{"formula": "trigonal MgZrCl₆", "sg": "P3̄1c", "xc": "r2SCAN", "magnetization M [μB/atom]": 0.00}
{"formula": "TaNbS", "sg": "P4/mmm", "xc": "r2SCAN", "magnetization M [μB/atom]": 0.00}
{"formula": "Pd6Sn2Si", "sg": "P-62m", "xc": "r2SCAN", "magnetization M [μB/atom]": 0.00}
{"formula": "K2Ca2(SO4)3", "sg": "P212121", "xc": "r2SCAN", "magnetization M [μB/atom]": 0.00}
{"formula": "Ca2SnTe3", "sg": "Immm", "xc": "r2SCAN+rVV10", "magnetization M [μB/atom]": 0.00}
{"formula": "monoclinic Sr₁₆PtTe₁₅O₆₄", "sg": "P2", "xc": "r2SCAN", "remark": "the magnetic order is undecided", "magnetization M [μB/atom]": 0.02}
{"formula": "MnTi2O6", "sg": "Cmmm", "xc": "r2SCAN", "magnetization M [μB/atom]": 0.00}
{"formula": "cubic Ta₃Be₂Si", "sg": "Fd3̄m", "xc": "r2SCAN", "magnetization M [μB/atom]": 0.00}
{"formula": "BiB3S6", "sg": "P63/m", "xc": "r2SCAN", "magnetization M [μB/atom]": 0.00}
{"formula": "tetragonal La₂GeSb", "sg": "P4₂/mmc", "xc": "r2SCAN+rVV10", "magnetization M [μB/atom]": 0.00}
{"formula": "cubic ordered BaHf₀.₅Zr₀.₅O₃", "sg": "Fm3̄m", "xc": "r2SCAN", "magnetization M [μB/atom]": 0.00}
{"formula": "orthorhombic ordered Ga₀.₅Al₀.₅N", "sg": "Cmmm", "xc": "r2SCAN", "magnetization M [μB/atom]": 0.00}
{"formula": "Hf3Pt4", "sg": "R-3", "xc": "r2SCAN", "magnetization M [μB/atom]": 0.00}
{"formula": "triclinic BaFe(SO₄)₂", "sg": "P1̄", "xc": "r2SCAN+U", "remark": "the magnetic order is undecided", "magnetization M [μB/atom]": 0.00}
{"formula": "trigonal YBiAsCl₃", "sg": "P3̄", "xc": "r2SCAN+rVV10", "magnetization M [μB/atom]": 0.00}
{"formula": "cubic SrTh₃CN₃", "sg": "Pm3̄m", "xc": "HSEsol", "magnetization M [μB/atom]": 0.00}